First-principles data

| compound | case | method | remark | quadrupole coupling C_Q of ¹⁷O [MHz] | field-gradient asymmetry η |
|---|---|---|---|---|---|
| amorphous Ga-Zn oxide (Ga:Zn = 1:1) | O atom (bonded to 2 Ga and 1 Zn; 3.09 Å from the defect) at an O vacancy holding one H (charge +1; as H on metal; the missing O was bonded to 1 Ga and 3 Zn; nearest metals Zn at 1.9 Å, Zn at 1.9 Å, Ga at 2.0 Å, Zn at 2.4 Å and Zn at 3.7 Å) | r2SCAN | such values missed their lab check; a learned potential made the glass | 6.35 | 0.08 |